Computed values

hydroxylated monoclinic ZrO2(-111), with 4.5 bridging OH per nm², reaction Mo(MeCp)(CO)2(NO) → Mo(MeCp)(CO)(NO)* + CO (Mo(MeCp)(CO)2(NO) = dicarbonyl(methylcyclopentadienyl)(nitrosyl)molybdenum), 1.33 nm² cell by r²SCAN+rVV10 (remark: not checked against measurements) → ΔEr for forming the adsorbed products from the non-interacting reactants -0.41 eV, reaction energy from the separated reactants to the separated products -0.19 eV, energy of desorption of the volatile product 0.22 eV